When SrCu2SiAs (space group I4mm) is calculated with r2SCAN+rVV10, the cell volume per atom is 17.6 Å3/atom.